{"compound": "Ni4TeSSe6", "space_group": "Cm", "method": "r2SCAN+D3(BJ)", "average volume per atom [Å³/atom]": 18}